DFT results

At the PBE+D3(BJ) level, the molybdenum rhenium sulfide MoReS4 in Pm, No. 6 (+1% [100] uniaxial strain, lateral dimensions fixed) shows a density of states within about 0.2 eV of the Fermi level of 0.476 states/eV per atom, an energy relative to the unstrained cell of 0.730 meV/atom and a uniaxial stress, positive in tension of 1.549 GPa.
According to r²SCAN, Li2CdGe in P-6m2 has a density of states within about 0.2 eV of the Fermi level of 0.459 states/eV per atom and a mean Fermi velocity of 8.203 10⁵ m/s.
At the r²SCAN level, gamma-CuTi (15 GPa) shows a density of states within about 0.2 eV of the Fermi level of 0.517 states/eV per atom and a mean Fermi velocity of 4.294 10⁵ m/s.
According to GGA-PBEsol, the platinum palladium nickel silicide PtPd2NiSi4 in Pm, No. 6 ((010) biaxial strain, ε = -1%) has a density of states within about 0.2 eV of the Fermi level of 0.256 states/eV per atom, an energy relative to the unstrained cell of 1.675 meV/atom and a mean in-plane stress, positive in tension of -1.901 GPa.
At the GGA-PBE level, the Al-Ru compound AlRu in R-3m, No. 166 shows a density of states within about 0.2 eV of the Fermi level of 0.722 states/eV per atom and a mean Fermi velocity of 4.326 10⁵ m/s.
At the PW91 level, CaAgGaSb2 in P3m1 (+2% biaxial strain in the (0001) plane) shows a density of states within about 0.2 eV of the Fermi level of 0.289 states/eV per atom.
According to AM05, the yttrium platinum silicide YPt2Si2 in I4/mmm, No. 139 has a density of states within about 0.2 eV of the Fermi level of 0.567 states/eV per atom.
According to GGA-PBEsol, RuNiGe4 in R-3m has a density of states within about 0.2 eV of the Fermi level of 0.477 states/eV per atom.
According to LDA, GeN4Si2Sn in I-4, No. 82 has a density of states within about 0.2 eV of the Fermi level of 0.137 states/eV per atom.
At the GGA-PBE level, IrCoNiSi6 in P3m1 (at 4.5 GPa) shows a density of states within about 0.2 eV of the Fermi level of 0.237 states/eV per atom.
At the GGA-PBE level, WTi3Si4 in Pmm2 shows a density of states within about 0.2 eV of the Fermi level of 0.508 states/eV per atom.
According to GGA-PBEsol, the copper cadmium arsenide CuCd4As3 in P-6m2, No. 187 has a density of states within about 0.2 eV of the Fermi level of 0.333 states/eV per atom.